Simulation summary

When the gas-phase dissociative ionization e⁻ + ZrCl3(StBu) → ZrCl2(StBu)⁺ + Cl + 2 e⁻ is calculated with B2GP-PLYP-D3(BJ)//ωB97X-D3(BJ) (remark: not checked against measurements), the thermodynamic threshold energy at 0 K is 11.56 eV. We ran HSE on intact Zn–O bond near the amorphous HfO2/amorphous InGaZn4O7 interface (0.2 Å into the amorphous HfO2 from interface 1, total charge 0, reaction: Zn-O + H2 → Zn-H + H-O) (remark: one path at one site in one model; an end point may not be fully relaxed; the reactants have a lower arrangement; not checked against measurements) and found that its energy barrier from the initial state to the transition state is 0.24 eV and its reaction energy is -0.82 eV.